MoSi₂N₄ (space group P6₃/mmc); r²SCAN+rVV10 with the gap of HSE06, with independent particles; maximum principal index of refraction at λ = 1550 nm: 2.89
AgAsS₂ (space group Cc); r²SCAN+rVV10 with the gap of HSE06, with independent particles; maximum principal index of refraction at λ = 1550 nm: 3.55
CdGeTe₂ (space group P3m1); r²SCAN+rVV10 with the gap of HSE06, with independent particles; maximum principal index of refraction at λ = 1550 nm: 3.93
Mo₃HgSe₆ (space group P-3m1); r²SCAN+rVV10 with the gap of HSE06, with independent particles; maximum principal index of refraction at λ = 1550 nm: 4.34
half-Heusler SnIrTa; r²SCAN+rVV10 with the gap of HSE06, with independent particles; maximum principal index of refraction at λ = 1550 nm: 3.98
GaSiSe (space group R-3m); r²SCAN+rVV10 with the gap of HSE06, with independent particles; maximum principal index of refraction at λ = 1550 nm: 2.94
ordered WBSe₂.₇₅S₀.₂₅ (space group P-3m1); r²SCAN+rVV10 with the gap of HSE06, with independent particles; maximum principal index of refraction at λ = 1550 nm: 3.41
IrBeB3 (space group Pmn21); r²SCAN with the gap of HSE06, with independent particles; maximum principal index of refraction at λ = 1550 nm: 3.57